Computed values

α-NaS [P6̄2m, no. 189] (biaxially strained by -1% in the (0001) plane) was studied in DFT-PBE, where its hole mass (harmonic mean over directions) equals 1.059 m_e, its energy relative to the unstrained cell equals 1.258 meV/atom and its mean in-plane stress, positive in tension equals -0.678 GPa.